Simulation summary

Sn4As3S (Cmmm, orthorhombic), neutral Sn-on-As antisite defect (site 1 of 2), supercell size: 32 atoms; PBEsol; density of states within about 0.4 eV of the Fermi level 0.424 states/eV per atom
NiTa3 (Pm-3n, cubic), neutral N at an interstitial site, supercell size: 32 atoms; LDA; density of states within about 0.4 eV of the Fermi level 0.906 states/eV per atom
Pt5S4Se3Te3 (P3m1, trigonal), neutral Te vacancy (site 2 of 3), supercell size: 45 atoms; HSE06+D3(BJ) (remark: doubtful: the average over energy may be far from the value at the Fermi level itself, and can even change the other way); density of states within about 0.4 eV of the Fermi level 0.175 states/eV per atom
SnAgSc (P63mc, hexagonal); PBEsol; density of states within about 0.4 eV of the Fermi level 0.312 states/eV per atom
Pt12FeHf3 (P4/mmm, tetragonal), Hf-site Zr (site 1 of 2), substitution level 1/6; PBEsol; density of states within about 0.4 eV of the Fermi level 0.504 states/eV per atom; spin polarisation near the Fermi level -29.31 %; net spin moment of the cell 9.724 μB; largest spin moment on one atom 3.474 μB
MoAl5 (R-3c), Zn substituting for Mo, 25% Zn; vdW-DF3-opt1; density of states within about 0.4 eV of the Fermi level 0.368 states/eV per atom
Ir12Ni3Ru (Immm); PBEsol; density of states within about 0.4 eV of the Fermi level 1.135 states/eV per atom; energy of mixing from Ir3Ni and Ir3Ru in the I4/mmm structure 5.975 meV/atom
D88 Zr5Si3, Si-site Cd, substitution level 1/12; PBEsol; density of states within about 0.4 eV of the Fermi level 0.566 states/eV per atom
Zr9Mo4O3 (P63/mmc), Ta substituting for Zr (14-fold site), 1 in 18; HSE06; density of states within about 0.4 eV of the Fermi level 0.477 states/eV per atom
CaPtGa6 (P4/mmm); r2SCAN; density of states within about 0.4 eV of the Fermi level 0.270 states/eV per atom
Hf6TiC5N2 (Cm), neutral Hf vacancy (site 4 of 6), 42-atom cell; r2SCAN; density of states within about 0.4 eV of the Fermi level 0.236 states/eV per atom
GaCuTa4 (P4/mcc, tetragonal), Ta-site Nb, substitution level 1/16; PBEsol; density of states within about 0.4 eV of the Fermi level 0.737 states/eV per atom
InTi2N MAX phase; HISS; density of states within about 0.4 eV of the Fermi level 0.321 states/eV per atom
In3Zn8La3 (C2/m, monoclinic), In-site Cd (8-fold site), substitution level 1/6; HSE06; density of states within about 0.4 eV of the Fermi level 0.415 states/eV per atom
Al7Ti (Fm-3m, cubic); HSEsol; density of states within about 0.4 eV of the Fermi level 0.508 states/eV per atom
D024 Pt3Ti, Pt-site Sc (site 1 of 2), substitution level 1/24; HSE06; density of states within about 0.4 eV of the Fermi level 0.311 states/eV per atom